Calculated properties

We ran DFT (r2SCAN) on the (001) surface plane of Ag2Al2Cu3 (space group C2/m) (film 6.9 angstroms in thickness) and found that its vacuum work function is 4.1 eV. We ran hybrid DFT (HSE06) on Ag3InSe4Ti (space group P-43m) and found that its unit cell dimension a is 6.394 Å, its D_calc is 5.095 g cm⁻³, its mean nearest-neighbour distance is 2.582 Å and its mean bond length at the Ag site for 4-fold coordination is 2.673 Å. When nitrogen at the oxygen position (N_O) in CCsF3O (space group P21/c) (sublattice concentration 1/4) is calculated with DFT (PBEsol) (remark: doubtful), the computed largest energy gap near the Fermi level is 3.858 eV. We ran DFT (r2SCAN) on MgCdHg2Se4 (space group P-1) and found that its conduction-band effective mass is 0.29 m_e.